Calculated properties

a free-standing (-111) film of 5 cation layers cut from monoclinic (P21/c) Hf0.5Zr0.5O2, Hf and Zr in alternate planes, with 4 × (O replaced by 2 F) on each face per 44 Å² cell by r2SCAN+rVV10 (remark: not checked against measurements) => mean bond length of F bound to 3 cations (inside the film) 2.29 Å, mean Bader charge of F bound to 3 cations (inside the film) -0.80 e
slab model of the monoclinic ZrO2 (-111) surface (P21/c, free-standing, 2 cation layers), with 4 × (O replaced by 2 F) on each face per 44 Å² cell by r2SCAN+rVV10 (remark: not checked against measurements; it may have no barrier to the lower form; only metastable) => mean bond length of F bound to 3 cations (inside the film) 2.34 Å, mean Bader charge of F bound to 3 cations (inside the film) -0.80 e
a free-standing (111) film of 5 cation layers cut from monoclinic (P21/c) HfO2, with 4 × (O replaced by 2 F) on each face per 49 Å² cell by r2SCAN+rVV10 (remark: not checked against measurements) => mean bond length of F bound to 3 cations (inside the film) 2.26 Å, mean Bader charge of F bound to 3 cations (inside the film) -0.79 e
unsupported w-ZnO(0001) film (P6_3mc, 3 cation layers), 2×2 cell, with 2 × (F⁻ added on the positive face and H⁺ added on the negative face) per 36 Å² cell by r2SCAN+rVV10 (remark: not checked against measurements) => average bond length of 3-fold coordinated F at the positive polar surface 2.14 Å, mean QTAIM charge of F with 3 nearest-neighbour cations at the polarisation's positive face -0.77 e, average bond length of 4-fold coordinated O at the positive polar surface 1.98 Å, mean QTAIM charge of O with 4 nearest-neighbour cations at the polarisation's positive face -1.25 e